Simulation summary

LDA predicts that Li<sub>2</sub>SiSeO<sub>6</sub> (space group R3) has a m<sub>e</sub>* of 0.93 m0.